First-principles data

| Compound | Symmetry | Case | Functional | Result |
|---|---|---|---|---|
| GdScCu4 | P21/m | - | DFT (PBEsol) | density of states within about 0.4 eV of the Fermi level 0.716 states/eV per atom; spin polarisation near the Fermi level -5.57 %; highest zone-centre vibration of the computed cell 240.3 cm⁻¹; largest spin moment on one atom 7.024 μB; energy relative to the Pmna order -0.525 meV/atom |
| alpha-CF4 | C2/c | (001) plane strained biaxially by +1% | HSE06+D3 | calculated smallest direct gap 11.82 eV; energy relative to the unstrained cell -0.134 meV/atom; mean in-plane stress, positive in tension 0.137 GPa |